Simulation summary

[r2SCAN] Sr2NiSn8 (space group P4/mmm): resistivity–mean free path product along the worst axis = 22.5 ×10⁻¹⁶ Ω m²